First-principles data

Formula, Space group, Case, Functional, Result
rhombohedral sodium niobate, "R3c, No. 161", -, DFT-PBEsol, lowest optical phonon at the zone centre (negative if imaginary) 82.42 cm⁻¹; mean electronic relative permittivity 5.421; long-wavelength refractive index (mean over directions) 2.328; birefringence (extraordinary less ordinary index) -0.066
As2 Ga2 In1 P1, "P3m1, No. 156", +1% [11-20] uniaxial strain, DFT-PBE, lowest optical phonon at the zone centre (negative if imaginary) 45.52 cm⁻¹
Pb2ZrSnSe6, Cm, -, MACE-MPA-0 (machine-learned potential), lowest optical phonon at the zone centre (negative if imaginary) 24.74 cm⁻¹
Au4 F1 N1, "P-43m, No. 215", external pressure of 10 GPa, DFT-PBEsol, lowest optical phonon at the zone centre (negative if imaginary) 16.50 cm⁻¹
PbSnSTe, Pmmn, +2.4% uniaxial strain along [001], PET-OMat-S (machine-learned potential), lowest optical phonon at the zone centre (negative if imaginary) -40.09 cm⁻¹
La2 O6 Ti1 V1, "P4/mmm, No. 123", -, CHGNet 0.3.0 (machine-learned potential), lowest optical phonon at the zone centre (negative if imaginary) -78.51 cm⁻¹
Mg3 S4 Zn1, "Pm-3m, No. 221", -, DFT-PBE, lowest optical phonon at the zone centre (negative if imaginary) 45.58 cm⁻¹
Al1 As2 In1 N4, "P3m1, No. 156", -, PET-OMAD-S (machine-learned potential), lowest optical phonon at the zone centre (negative if imaginary) 75.08 cm⁻¹
2H-germanium, -, +1.2% isotropic strain within the (10-10) plane, DFT (r2SCAN), lowest optical phonon at the zone centre (negative if imaginary) 59.28 cm⁻¹
N3 Sc2 Y1, "I4/mmm, No. 139", +2.4% isotropic strain within the (001) plane, DFT-PBEsol, lowest optical phonon at the zone centre (negative if imaginary) 68.98 cm⁻¹
La4 S1 Se3, "Pm-3m, No. 221", -, DFT (r2SCAN), lowest optical phonon at the zone centre (negative if imaginary) 71.68 cm⁻¹
B2 NiZn, -, "[001] axis strained by -3.6%, remaining dimensions unchanged", DFT-PBE, lowest optical phonon at the zone centre (negative if imaginary) 248.8 cm⁻¹
Al1 In1 O3, "R32, No. 155", at the lattice parameters of InGaO3, DFT-PBE, lowest optical phonon at the zone centre (negative if imaginary) 130.7 cm⁻¹; mean electronic relative permittivity 4.406; long-wavelength refractive index (mean over directions) 2.099; birefringence (extraordinary less ordinary index) -0.078
MgZnSeTe, Pmm2, "+1.5% biaxial strain in the (001) plane, other dimensions held", DFT-PBEsol, lowest optical phonon at the zone centre (negative if imaginary) 57.98 cm⁻¹
Ni3 Pt3 Si2, "Pmmm, No. 47", -, PET-OMat-S (machine-learned potential), lowest optical phonon at the zone centre (negative if imaginary) 35.82 cm⁻¹
As2 Ga1 In1, "R3m, No. 160", at the lattice parameters of InGaP2, revPBE+D3(BJ), lowest optical phonon at the zone centre (negative if imaginary) 24.03 cm⁻¹